DFT results

With r2SCAN on HSE06 geometries, we obtain for Ti on Zr's site next to interstitial O in monoclinic ZrO2 (P21/c) (charge -1, spin 1/2, about C1 symmetry, nucleus: Zr with 8 O at 2.07 to 2.36 Å, 2.2 Å from the atom with the most spin) (remark: this charge is never the stable one; the isotropic part lacks core polarization; in a test radical the isotropic part was over 25% off the all-electron value) a ⁹¹Zr anisotropic hyperfine coupling constant b (A∥ = a + 2b) of 0.52 MHz. Calculations on Al on Hf's site next to Si on Hf's site in HfZrO4 (Pc) (polar orthorhombic phase, Hf and Zr in alternate (001) planes, charge 0, spin 1/2, about C1 symmetry, nucleus: Zr with 7 O at 2.05 to 2.32 Å, 3.44 Å from the atom with the most spin) with DD-PBE0 on HSE06 geometries (remark: a lower, rearranged state exists; the isotropic part lacks core polarization) yield a ⁹¹Zr anisotropic hyperfine coupling constant b (A∥ = a + 2b) of -0.38 MHz.